Calculated properties

Task: estimate the GAM result for SrCaPbSnO₆ (Pc, no. 7).
Answer: m<sub>e</sub>* 0.53 m0

Q: What does DFT-HSE06 give for MoWSe<sub>2</sub>Te<sub>2</sub> (#187)?
A: The m<sub>e</sub>* is 0.42 m0.

Task: estimate the rVV10 result for ZrSe<sub>2</sub>I<sub>2</sub> (#12).
Answer: m<sub>e</sub>* 0.82 m0

Task: estimate the DFT-PBEsol result for NaLiZnSeS (#8).
Answer: m<sub>e</sub>* 0.17 m0

Task: estimate the LAK result for In2Al2As3Sb (R3m) (remark: doubtful: the gap is so narrow that the bands may be inverted).
Answer: m<sub>e</sub>* 0.08 m0

Q: What does DFT-r2SCAN give for InB<sub>4</sub>PSb<sub>2</sub>As<sub>2</sub> (#1) (remark: doubtful)?
A: The m<sub>e</sub>* is 0.39 m0.

Task: estimate the DFT-r2SCAN result for BaAg<sub>2</sub>SiTe<sub>2</sub>SSe (#8).
Answer: m<sub>e</sub>* 0.19 m0

Task: estimate the mBEEF result for Tl2SnPbS3 (Cm).
Answer: m<sub>e</sub>* 0.23 m0